DFT results

Within r2SCAN meta-GGA, monoclinic Hg1 Mg1 Se1 Te3 Zn2 (Pm) is found to have a calculated band gap of 1.14 eV.
Within r²SCAN+rVV10, a freestanding sheet of orthorhombic Ge2 S1 Te1 (Pmc2₁) (thickness 1 layer) is found to have a mean distance to the nearest neighbour of 2.492 Å, a height between the outermost atoms of 2.659 Å, a lattice constant a of 3.897 Å and a lattice constant b of 4.544 Å.
Within DFT-LDA, a monoclinic C1 Cl1 O2 Pb1(110) slab (C2/m) (4.1 Å thick film) is found to have an electron affinity of 4.01 eV.
Within HSEsol, Ni5Pt3Si4 (I-42m) is found to have a volume of 13.0 Å³ per atom.
Within DFT (PBEsol), a tetragonal O2 Sc4 Sn3 Y2(101) slab (I4/mmm) (8.5 Å thick film) is found to have a surface energy of 1.24 J/m².
Neutral Heᵢ in monoclinic Ag1 O4 Ru1 (C2/c) (24-atom supercell) was studied in DFT (PBEsol), where its density of states within about 0.4 eV of the Fermi level equals 0.490 states/eV per atom.
Cs2AgAuF6 (I4/mmm) was studied in r²SCAN+D3(BJ), where its electron effective mass equals 1.38 electron masses.
Within DFT (PBEsol), Ta2CrFe (Pm-3m) (remark: doubtful) is found to have a magnetic moment of 0.03 μB per atom.
Within r2SCAN meta-GGA, S substituting for O (site 3 of 4) in hexagonal YGaO3 (P63cm) (1 in 18) is found to have a substitution energy of 3.54 eV.
Within HSE06 hybrid DFT, neutral Ir_Al in tetragonal Al2 Cu1 Ir2 Ni1 Zr2 (P4̄m2) (32-atom supercell) is found to have a density of states within about 0.4 eV of the Fermi level of 0.436 states/eV per atom.
a monoclinic Al1 Cs1 Te2(100) slab (C2/c) (11.1 Å thick film) was studied in sX-LDA, where its electron affinity equals 2.93 eV.
tetragonal Mn1 Sn4 Te5 (I4) was studied in EV93 (remark: not the ground state), where its magnetic moment equals 0.50 μB per atom.
The (10-10) surface of ScMoO2 (R-3m) (3.5 Å film) was studied in r2SCAN meta-GGA, where its density of states within about 0.2 eV of the Fermi level equals 0.634 states/eV per atom.
Within vdW-DF, a sheet of LaAuSTe (R-3m) (1 layer) is found to have an electron affinity of 5.02 eV.
rhombohedral Sb1 Se3 Si1 (R3̄) was studied in r²SCAN+D3(BJ), where its electron effective mass equals 0.18 electron masses.
tetragonal Ce1 Ge2 Rh2 (I4/mmm) was studied in r2SCAN meta-GGA, where its density of states within about 0.2 eV of the Fermi level equals 0.799 states/eV per atom.
Within HSEsol, W_V in D022 VPd₃ (I4/mmm) (1/8 substitution) (remark: doubtful: the cell isn't fully relaxed) is found to have a density of states within about 0.4 eV of the Fermi level of 0.431 states/eV per atom, a spin polarisation near the Fermi level of 6.93 %, a net spin moment of the cell of 13.62 μB and a largest spin moment on one atom of 2.080 μB.
The (100) surface of InBi (P4/nmm) (4.9 Å film) was studied in DFT-LDA, where its calculated band gap equals 0.00 eV.
Within LDA+SOC, Ta substituting for Hf in AlB2-type HfB2 (P6/mmm) (1 in 8) is found to have a density of states within about 0.4 eV of the Fermi level of 0.129 states/eV per atom.
Ag_Au in cubic Al1 Au2 Ti1 (Fm3̄m) (1/16 substitution) was studied in HISS, where its density of states within about 0.4 eV of the Fermi level equals 0.320 states/eV per atom.
Within DFT (PBEsol), a cubic Cr1 F6 Na1(001) slab (Fm3̄m) (4.1 Å thick film) is found to have a magnetic moment of 0.12 μB per atom.
Ni_Ga (6-fold site) in beta-Ga₂O₃ (C2/m) (25% Ni substitution) was studied in DFT (PBEsol), where its net spin moment of the cell equals 1 μB and its largest spin moment on one atom equals 0.758 μB.
tetragonal Ni2 P2 Sc1 (I4/mmm) was studied in PBEsol+DMFT, where its calculated band gap equals 0.00 eV.
Within r2SCAN meta-GGA, Ni_Al in rhombohedral LaAlO₃ (R3̄c) (25% Ni substitution) is found to have a lattice constant a of 5.387 Å, a lattice constant c of 13.14 Å, a mean distance from the doped site to its 6 nearest neighbours of 1.944 Å and a change in volume per atom of 0.979 %.